{"formula": "Ba3Ca4Sn4Sr", "sg": "Pm", "xc": "PET-MAD-S 1.6 (machine-learned potential)", "volume [Å³ per atom]": 37.3}
{"formula": "AlAs2In3P2", "sg": "R3m", "xc": "PET-MAD-S 1.6 (machine-learned potential)", "formation energy [eV per atom]": -0.43}